Formula, Symmetry, Case, Functional, Metalens zone efficiency at 532 nm [%]
orthorhombic Ag1 Ga1 Mg2 Se4, Pmn21, -, "Meep, on r2SCAN with the gap of HSE06", 60.1
tetragonal O12 Ra4 Ti1 Zr3, P4/mmm, -, "Meep, on r2SCAN with the gap of HSE06", 37.1
triclinic Nb2 O11 Sb4, P-1, -, "Meep, on r2SCAN with the gap of HSE06", 49.5
trigonal Li2 Nb6 O30 Ti7, P3, -, "Meep, on r2SCAN with the gap of HSE06", 49.1
monoclinic O7 Pb1 Ti3, P21/m, "gap: G0W0, wavelength: 532, pitch: 239, height: 266", "Meep, on r2SCAN with the gap of G0W0@r2SCAN", 48.9
Sr2Bi4Ti5O18, Aea2, -, "Meep, on r2SCAN with the gap of HSE06", 51.3
monoclinic As2 Ba2 Ge1, P21/c, -, "Meep, on r2SCAN with the gap of HSE06", 10.4
Y2CdS4 thiospinel, -, -, "Meep, on r2SCAN with the gap of HSE06", 51.3
triclinic B1 La1 N2, P-1, -, "Meep, on r2SCAN with the gap of HSE06", 61
triclinic Na4 O4 Ti1, P-1, -, "Meep, on r2SCAN with the gap of HSE06", 13
hexagonal Ca1 O1 S1 Zn1, P63mc, -, "Meep, on r2SCAN with the gap of HSE06", 35.3
monoclinic Ba1 Bi2 O4, C2/m, -, "Meep, on r2SCAN+rVV10 with the gap of HSE06", 42.7